Simulation summary

When a B atom (bonded to 3 F, and to O of the surface) of intact adsorbed BF3 on α-cristobalite SiO2(101) with 2.4 OSiMe3 and 2.4 OH per nm² (coverage 0.61 per nm²) is calculated with HSE06 ΔSCF on r2SCAN+rVV10 geometries (remark: not checked against measurements; one of several forms of this termination), the B 1s core-level shift with respect to B bound to 3 F atoms in gaseous BF3 is -2.93 eV. We ran ωB97M-V/C-PCM//B3LYP-D4 on the aqueous cleavage of the Si-O bond of Si(CH3)2(OH)-OSi(OH)3 (a cluster model of a low-k organosilicate) by OH⁻ (3 further explicit waters, etchant at 1 mol/L, associative path) (remark: this method missed its lab check; the change with temperature is unreliable) and found that its common logarithm of the transition-state theory (TST) rate per bond per second in 1 molar etchant at 80 °C is 0.4. We ran rev-vdW-DF2 on the reaction Ir(EtCp)(cod)* → Ir(cyclo[C(CHCH3)CHCHCHCH])(cod)* + H* on Ir(111) (cod: 1,5-cyclooctadiene) (remark: this method puts whole depositions too far uphill) and found that its reaction energy relative to isolated adsorbed species, without coadsorbate interactions is -2.92 eV. When the reaction MoH2Cp2(g) + 4 CH3CH2OH(g) → Mo(s) + 4 CH3CHO(g) + 5 C2H4(g) is calculated with rev-vdW-DF2 (remark: this method missed its lab check, putting depositions too far uphill), the reaction energy without zero-point or thermal corrections is 3.51 eV, the ΔG at 200 °C with each gas at 1 bar is -0.33 eV, the ΔG at 300 °C with each gas at 1 bar is -1.05 eV and the ΔG at 400 °C with each gas at 1 bar is -1.75 eV. We ran PBEsol (partly with r2SCAN force constants) + T-matrix and Boltzmann transport on Mg on the Si site in β-Si3N4 (P63/m, hexagonal) (charge -2, no free-carrier scattering, 1e20 defects/cm³, averaged over directions) (remark: the same calculation in r2SCAN missed its lab check on dopants that give free carriers; the defect's scattering is probably a little low; this method makes the pure crystal's conductivity far too high) and found that its κL at 200 K is 124 W m-1 K-1, its κL at 400 K is 66.3 W m-1 K-1 and its κL at 600 K is 46.2 W m-1 K-1. We ran ωB97X-D3(BJ) on the gas-phase silylation InCl3 + SiHCl3 → In(SiCl3)Cl2 + HCl and found that its activation entropy ΔS‡ at 298 K and 1 bar for the singlet pathway from isolated reactants is -153.9 J/(mol K) and its ZPE correction to the singlet barrier height measured from the isolated reactants is -8.8 kJ mol⁻¹. We ran DLPNO-CCSD(T)/CBS//B3LYP-D4 plus ωB97M-V/SMD solvation on the aqueous cleavage of the Si-O bond of SiF3-OSi(OH)3 (a cluster model of SiO2) by HF2⁻ (3 further explicit waters, etchant at 1 mol/L, associative path) (remark: this method missed its lab check) and found that its ΔGRC relative to isolated reactants (T = 25 °C) is 7.6 kJ mol⁻¹, its Gibbs free energy of the first transition state (Si-F bond formation and H transfer) relative to the separated reactants at 25 °C is 14.1 kJ mol⁻¹, its Gibbs free energy at 25 °C of adduct intermediate Int1 referenced to the infinitely separated reactants is -28.2 kJ mol⁻¹, its ΔG‡ of TS2 (Si–F bond making with H transfer, 25 °C) measured from the separated reactants is -0.8 kJ mol⁻¹, its relative Gibbs energy of the adduct INT2 (25 °C, separated reactants as zero) is -17.0 kJ mol⁻¹ and its relative Gibbs energy of intermediate 3 (adduct, 25 °C, separated reactants = 0) is -38.7 kJ mol⁻¹. When Ga8Cu3Lu3 (Immm, orthorhombic) (r2SCAN structure, axes a < b < c) is calculated with r2SCAN + spin-orbit coupling, the ⟨vF⟩ is 5.31 ×10⁵ m/s. When V_O in a-In-Ga-Zn-O (In:Ga:Zn = 2:1:3) (162-atom sample no. 6) is calculated with DD-PBE0 + transition-state theory with r2SCAN prefactors (remark: a learned potential made the glass; not checked against measurements), the log10 of the effective defect diffusivity in cm²/s at 200 °C, Fermi level at the conduction band minimum, including trapping at charge 0 is -15.4. When the (0001) surface of Al3Ni2 (P-3m1, trigonal) (outer planes as cut: Al/Ni/Al/Al at depths of 0.0/0.7/1.7/3.2 Å, axes: 4.0 × 4.0 × 4.9 Å) is calculated with r2SCAN+rVV10//rev-vdW-DF2 (remark: not checked against measurements), the specific surface energy (at mid-range chemical potentials) is 2.3 J m⁻². We ran ωB97M-V//r2SCAN+rVV10 on the etch step Cl2(g) → Cl (on 1 Hf and 1 O) + Cl (on 1 Hf) (Cl2 breaking its Cl-Cl bond) on amorphous HfO2 with an unpassivated surface (1.19 nm² cell) (remark: not checked against measurements; one patch of a glass that a learned potential made) and found that its activation energy from the adsorbed state is -0.01 eV, its transition-state energy relative to the separated reactants is -0.64 eV and its reverse reaction barrier is 0.91 eV. When the reaction Si-O + H2O → Si-OH + H-O of one molecule with one Si-O bond in amorphous Si4O5N2 (at one 1.62 Å bond picked as typical, with the attacked Si bonded to 4 O, and the leaving O to 2 Si at an angle of 128° to the bond) is calculated with r2SCAN+rVV10 (remark: a learned potential made the glass), the ZPE correction to the energy of the unreacted molecule next to the bond (relative to the free gas and bare glass) is 0.10 eV. When a Zn atom (neighbours O at 1.88, 2.00 and 2.01 Å; H at 1.65 Å; nearest metal Zn at 2.70 Å; 1.65 Å from the defect) at interstitial H (charge -1; as H on metal; nearest metals Zn at 1.6 Å, In at 1.9 Å, Zn at 2.7 Å, Zn at 2.8 Å and Zn at 2.8 Å) in amorphous In-Zn oxide (In:Zn = 1:2) is calculated with r2SCAN meta-GGA (remark: such values missed their lab check; a learned potential made the glass; the structure isn't a minimum in HSE06; usually not the lowest form at this charge), the ⁶⁷Zn quadrupole coupling constant (C_Q) is -19.8 MHz and the η (EFG) is 0.50. We ran binary-encounter-Bethe (BEB) theory on Hartree-Fock orbitals with an ωB97M-V threshold on gaseous chd (name: 1,3-cyclohexadiene) (remark: not checked against measurements) and found that its position of the maximum in the electron ionisation cross-section is 74 eV. When the reaction CHCHCHCHCH* → CHCHCCHCH* + H* on Al-terminated θ-CuAl2(001) is calculated with RPBE//rev-vdW-DF2, the activation energy from the adsorbed reactant is 1.01 eV. When an In atom (bonded to 6 O at 2.11 to 2.45 Å) in amorphous InGaZnO4 (cooled at 3 K/ps) (defect-free, quenched sample 8) is calculated with r2SCAN meta-GGA (remark: such values missed their lab check, which had only other elements; a learned potential made the glass), the indium-115 quadrupolar coupling C_Q is 229 MHz and the η (EFG) is 0.46.